Q: What does PET-MAD-S 1.6 (machine-learned potential) give for Ti3WCu2 (P4/mmm, No. 123)?
A: The elastic constant C44 is 62.07 GPa, the Poisson's ratio (Hill average) is 0.375, the longitudinal speed of sound in a polycrystal is 4.664 km/s, the transverse speed of sound in a polycrystal is 2.087 km/s and the elastic Debye temperature is 285.2 K.

Task: estimate the r2SCAN result for CdCN2 (cadmium cyanamide) (R-3m, No. 166) (-1.5% uniaxial strain along [11-20]).
Answer: energy relative to the unstrained cell 0.792 meV/atom and uniaxial stress, positive in tension -1.286 GPa

Q: What does LDA give for ilmenite-type calcium metaplumbate (R-3, No. 148) (remark: doubtful)?
A: The hole mass (harmonic mean over directions) is 2.226 m_e.

Task: estimate the MS0 result for BaAuIn3 (I4mm, No. 107).
Answer: density of states within about 0.2 eV of the Fermi level 0.383 states/eV per atom

Q: What does PBEsol give for SrRuIrO6 (P312, No. 149)?
A: The bulk modulus is 99 GPa.

Q: What does PBEsol give for PbPtS2Se2 (Imm2, No. 44)?
A: The volume is 25.0 Å³/atom.

Task: estimate the EAM (force field) result for Co3Pt6NiPd2 (P-1).
Answer: bulk modulus 253 GPa

Task: estimate the rVV10 result for Mo3S4SeTe (Cm, No. 8) (at 2 GPa).
Answer: lowest optical phonon at the zone centre (negative if imaginary) 93.08 cm⁻¹

Q: What does HISS give for NiAs-type IrSn (P63/mmc, No. 194)?
A: The lowest optical phonon at the zone centre (negative if imaginary) is 110.9 cm⁻¹.

Q: What does LDA+SOC give for Mg3BiClI2 (Pm, No. 6)?
A: The hole mass (harmonic mean over directions) is 0.235 m_e.

Task: estimate the MS2 result for Zr6AuP2 (P-62m, No. 189) (remark: doubtful: it includes the strain energy of another functional's geometry).
Answer: formation energy -0.85 eV/atom

Task: estimate the r2SCAN result for BaAl2Se2Te2 (Cccm, No. 66) (+2% uniaxial strain along [100]).
Answer: longest distance from Ba to its first shell of neighbours 3.571 Å and mean transverse strain -0.504 %

Task: estimate the PBEsol result for TaRuRhCu (Pmmm, No. 47) (remark: without LO-TO splitting).
Answer: highest zone-center phonon frequency 237 cm-1

Q: What does PBEsol+SOC give for Ta2Pb (I4/mmm, No. 139) (-1.2% biaxial strain in the (110) plane)?
A: The density of states within about 0.2 eV of the Fermi level is 0.424 states/eV per atom and the mean Fermi velocity is 4.554 10⁵ m/s.

Task: estimate the r2SCAN result for ordered HfPtZn0.75Hg0.25 (P-1, No. 2).
Answer: density 14.97 g/cm³, mean distance to the nearest neighbour 2.674 Å, lattice constant a 4.978 Å, lattice constant b 6.927 Å, lattice constant c 6.927 Å and mean distance from Zn to its 12 nearest neighbours 2.901 Å

Q: What does RPA@r2SCAN give for AgCu (Pm-3m, No. 221)?
A: The formation energy is 0.10 eV/atom.